DFT results

GGA-PBE predicts that cobalt nickel silicide (Co3NiSi8) (space group I4/mmm) ((001)-plane biaxial strain: +1.5%) has a density of states N(E) averaged over approximately EF ± 0.4 eV of 0.268 states/eV per atom, an E(ε) − E(0) of 3.563 meV atom⁻¹ and a mean in-plane stress (negative in compression) of 3.004 GPa.

AM05 predicts that PdSe2 (space group Pa-3) (at 3 GPa) has a density of states N(E) averaged over approximately EF ± 0.4 eV of 0.550 states/eV per atom.